compound  symmetry  functional  DOS near E_F (about ±0.4 eV) [states/eV per atom]
HfZrTi2Cu4Si8  I4mm  r2SCAN meta-GGA  0.385